Simulation summary

| crystal | space group | method | result |
|---|---|---|---|
| orthorhombic Y2Ag2Ge3 | Cmcm | r2SCAN | field gradient Vzz (Ag) -2.52 ×10²¹ V/m²; field gradient's asymmetry (Ag) 0.61 |
| RbTlAl2Cl8 | R-3 | r2SCAN+rVV10 | field gradient Vzz (Rb) -3.12 ×10²¹ V/m²; field gradient's asymmetry (Rb) 0.00; quadrupole coupling size (Rb) 10.1 MHz; highest NQR line (Rb) 5.03 MHz; field gradient Vzz (Tl) 1.38 ×10²¹ V/m²; field gradient's asymmetry (Tl) 0.00 |